hydroxylated (101) face of α-cristobalite (SiO2) bearing 4.9 Q³ silanols per nm², etch step (*CH2)SiF3 + HF(g) → *CH3 + SiF4(g) (HF breaking the last Si-C back bond), supercell cross-section 1.63 nm²
functional: r2SCAN+rVV10
zero-point correction to the activation barrier (from the adsorbed state): -0.10 eV
zero-point correction to the transition-state energy (relative to the separated reactants): -0.03 eV
zero-point correction to the adsorption energy before reaction: 0.08 eV
zero-point correction to the reaction energy (from the separated reactants to the separated products): 0.07 eV

RuTi (Pm-3m), dissolved Be, rich limits set by the pure elements or spontaneous vacancies, ignoring other compounds
functional: PBEsol on r2SCAN geometries
remark: the same calculation in r2SCAN missed its lab check; this route is in doubt
equilibrium activation energy of diffusion by Ru vacancies, from its most stable site (Ru-rich): 8.69 eV
equilibrium activation energy of diffusion by Ru vacancies, from its most stable site (Ti-rich): 5.11 eV

the aqueous cleavage of the Si-N bond of Si(NHSiH3)F2-NHSiH3 (a cluster model of silicon nitride) by HF, 3 further explicit waters, etchant at 1 mol/L, associative path
functional: ωB97M-V/C-PCM//B3LYP-D4
remark: this method missed its lab check
Gibbs energy of the fourth transition state relative to the separated reactants (Si-N breaks, 25 °C): 8.2 kJ/mol

titanium disilicide (Cmcm), rearranged defect that replaces one Ti with B
functional: RPBE
remark: not checked against measurements
formation energy relative to that of B's most stable site (extreme Ti-rich limit, where a native defect costs no energy): 3.74 eV
formation energy relative to that of B's most stable site (extreme Si-rich limit, where a native defect costs no energy): 0.46 eV
formation energy relative to that of B's most stable site (chemical potentials midway between their two extremes): 2.10 eV

the gas-phase silylation CoCl2 + SiHCl3 → Co(SiCl3)Cl + HCl
functional: r2SCAN-D4//ωB97X-D3(BJ)
remark: not checked against measurements; a ground state's spin is unsure
reaction enthalpy at 298 K: 139.5 kJ/mol

reactant complex of the gas-phase oxidative addition RhCp(CO) + HBr → RhHCpBr(CO), singlet state
functional: ωB97M-V//ωB97X-D3(BJ)
remark: not checked against measurements
enthalpy at 298 K relative to the separated reactants: -74.6 kJ/mol

a-HfO2 carrying 6.7 OH nm⁻², 6.7 nm⁻² of which were then replaced by F, recoil ejection of HfF from the surface, single trajectory, 16.91 eV kick to the whole HfF group along the outward normal (2 Hf-O and 3 Hf-F surface bonds, Hf 1.90 Å below the topmost atom), 1.19 nm² cell at 0 K, fragment taken as the kicked atoms with the ligands they carried, less any lost on the way
functional: r2SCAN molecular dynamics
remark: a learned potential made the glass
force pulling the departing fragment back (at 173.86 fs): 2.68 eV/Å
force pulling the departing fragment back (at 222.71 fs): 0.82 eV/Å

niobium (Im-3m), Li interstitial migration
functional: PBEsol on r2SCAN geometries
remark: not checked against measurements
solution energy at the highest saddle (against bulk Li): 3.59 eV